Calculated properties

amorphous HfO₂/monolayer WS₂ stack, mean line of the regular W atoms inside the monolayer WS2 in a stack
functional: PBEsol on HSE06+D3(BJ) geometries
remark: one small model of the interface
standard deviation over atoms of the initial-state W 4f shift: 0.04 eV